DFT results

According to PET-OMAD-S (machine-learned potential), La4SbP2Te (P2/m) (on the lattice of La4SbP2Se) has a bulk modulus of 77 GPa.
According to LDA, Mg2Ni (Fm-3m) (remark: without LO-TO splitting) has a top optical phonon of 270 cm-1.
At the r²SCAN+D3(BJ) level, Ag2CuPCl6 (R3) shows a density of 2.820 g/cm³, a mean distance to the nearest neighbour of 2.175 Å, a lattice constant a of 6.872 Å and a mean distance from the Cu site to its 3 nearest neighbours of 2.202 Å.
According to LDA, layered perovskite Ta2SrK2O7 has a hole mass (harmonic mean over directions) of 1.732 m_e.
At the evGW@r²SCAN level, CdLi2Te2 (P21/m) shows a calculated smallest direct gap of 1.866 eV.
According to PBEsol, AlCd2AgSe4 (Cm) has a volume of 26.2 Å³/atom.
According to PBEsol, Au3Ni4Cr (I4/mmm) has a volume of 13.1 Å³/atom.
At the HISS level, CoFeSi (Pnma) shows a density of states within about 0.4 eV of the Fermi level of 0.240 states/eV per atom, a spin polarisation near the Fermi level of -27.30 % and a largest spin moment on one atom of 2.916 μB.
According to HISS, C12H7NO3 (P-1) has a calculated band gap of 3.25 eV.
According to PBEsol, WInN3 (Pmc21) has a volume of 12.3 Å³/atom.
At the MACE-MPA-0 (machine-learned potential) level, CoCu2I4 (Fmm2) shows an energy of formation of -0.25 eV/atom.
According to HISS+SOC, Ag3PdLa4 (Pmm2) (+0.75% biaxial strain in the (001) plane) has a calculated band gap of 0.00 eV.